Calculated properties

When YSc$_5$Se$_6$ [C2/m] is calculated with DFT (r2SCAN), the plasma frequency is 5.05 eV, the rms Fermi velocity is 5.92 ×10⁵ m/s, the resistivity times mean free path is 12.0 ×10⁻¹⁶ Ω m², the lowest plasma frequency is 4.68 eV, the highest plasma frequency is 5.26 eV and the resistivity times mean free path along best axis is 11.2 ×10⁻¹⁶ Ω m². When C$_{14}$H$_{18}$Cl$_2$N$_2$O$_2$Pd [P2$_1$/c] is calculated with r2SCAN+rVV10, the distance to the next valence band is 0.00 eV. When Ni$_5$Si$_3$ [C2/c] is calculated with DFT (r2SCAN), the states at the Fermi level per eV per atom of its element (Ni 3d) is 0.54 and the states at the Fermi level per eV per atom of its element (Si 3p) is 0.29. We ran r2SCAN+rVV10 on yttrium monocarbide [C2/m] and found that its log moment slope with log volume is -6.43 and its hydrostatic bulk modulus is 60.4 GPa. We ran r2SCAN+rVV10 on RbBaPS$_4$ [Pnma] and found that its shear modulus is 11.5 GPa, its Young's modulus is 29.7 GPa, its Poisson ratio is 0.30, its density is 3.29 g/cm³, its hydrostatic bulk modulus is 23.8 GPa and its universal anisotropy index is 1.6. When Na$_2$MnGeBr$_6$ [R3] is calculated with hybrid DFT (HSE06), the calculated band gap is 3.63 eV. We ran DFT (r2SCAN) on SrLaPd$_4$Si$_4$ [P4/mmm] and found that its interband ε2 (0.5 eV) is 52, its interband ε2 (0.75 eV) is 37, its interband ε2 (1 eV) is 27, its interband ε2 (1.25 eV) is 17, its interband ε2 (1.5 eV) is 15 and its interband ε2 (2 eV) is 7.6. We ran r2SCAN+rVV10 on KNaSnBr6 [P-31c] and found that its volume is 33.8 Å³/atom. When MnPdCuAu [I-4m2] is calculated with DFT (r2SCAN), the mean Bader charge (Mn) is 0.97 e, the mean Bader charge (Pd) is -0.42 e, the mean Bader charge (Cu) is 0.15 e and the mean Bader charge (Au) is -0.70 e. We ran DFT (r2SCAN) on Ac4Re6O19 [I23] and found that its magnetic moment is 0.00 μB/atom. We ran r2SCAN+rVV10 shifted to the HSE06 gap on RbAuPo2 [P4/mbm] and found that its refractive index at long wavelengths is 3.44, its electronic permittivity is 11.9, its refractive index at 589 nm is 3.36, its birefringence at long wavelengths is 1.248, its birefringence at 589 nm is 2.028 and its onset of direct absorption at 1 per μm is 1.45 eV. We ran DFT (r2SCAN) on Mn$_2$AuC [P6$_3$/mmc] and found that its permittivity at 633 nm (ε1) is -5.2 and its permittivity at 633 nm (ε2) is 22. We ran hybrid DFT (HSE06) on cyclotriborazane (B$_3$N$_3$H$_{12}$) and found that its calculated band gap is 7.30 eV. We ran r2SCAN+U on MnNbO4 [I-4m2] and found that its electrons per atom (filled shells, Mn 3d) is 4.9, its band centre from the Fermi level (filled shells, Mn 3d) is -3.61 eV, its electrons per atom (filled shells, Nb 4d) is 2.5, its band centre from the Fermi level (filled shells, Nb 4d) is -5.02 eV, its electrons per atom (filled shells, O 2p) is 4.9 and its band centre from the Fermi level (filled shells, O 2p) is -3.50 eV. We ran DFT (r2SCAN) on Fe$_3$Rh$_4$Si [I4/mmm] and found that its site moments (Rh) is 0.70 μB and its site moments (Si) is -0.03 μB. We ran DFT (r2SCAN) on Ca$_3$Mg$_2$Zn$_7$ [R$\bar{3}$m] and found that its mean Bader basin volume (Ca) is 15.0 Å³, its mean Bader basin volume (Mg) is 7.9 Å³ and its mean Bader basin volume (Zn) is 25.1 Å³. When K2NaLiTe2 [Ibam] is calculated with r2SCAN+rVV10, the hole mass (along a) is 0.93 m_e, the hole mass (along c) is 1.0 m_e and the hole mass (along b) is 49 m_e. We ran r2SCAN+rVV10 on C$_{13}$H$_{17}$BrO$_5$S [P2$_1$] and found that its volume is 9.8 Å³/atom. We ran DFT (r2SCAN) on CsTa(AsO4)2 [C2/m] and found that its mean Bader basin volume (Cs) is 37.4 Å³, its mean Bader basin volume (Ta) is 8.9 Å³, its mean Bader basin volume (As) is 8.1 Å³ and its mean Bader basin volume (O) is 17.2 Å³. We ran DFT (r2SCAN) on Y3Zn2Si4 [C2/m] and found that its volume is 19.1 Å³/atom. When Ba$_5$AlAt$_5$ [C2/m] is calculated with r2SCAN+rVV10, the electrons per atom (filled shells, Ba 5p) is 5.9, the band centre from the Fermi level (filled shells, Ba 5p) is -14.82 eV, the electrons per atom (filled shells, Al 3p) is 3.9, the band centre from the Fermi level (filled shells, Al 3p) is -0.34 eV, the electrons per atom (filled shells, At 6p) is 5.7 and the band centre from the Fermi level (filled shells, At 6p) is -4.51 eV. We ran r2SCAN+rVV10 on KCuPu$_2$Cl$_8$ [P$\bar{1}$] and found that its volume is 27.0 Å³/atom. We ran r2SCAN shifted to the HSE06 gap on β-PrZnPO [R$\bar{3}$m] (remark: 4f levels left out) and found that its calculated onset above band gap is 0.71 eV, its onset of direct absorption at 10 per μm is 3.22 eV, its direct absorption at 589 nm is 0.010 per μm and its efficiency of an ideal solar cell 0.5 μm thick by direct absorption is 7.9 %. We ran hybrid DFT (HSE06) on FeOF [P42/m] and found that its sizes of the largest moments within atomic spheres (Fe) is 3.92 μB and its sizes of the largest moments within atomic spheres (O) is 0.12 μB. Measurements on FeOF (P42/mnm) find an ordered moment of 4.8 μB (for Fe, 4.2 K).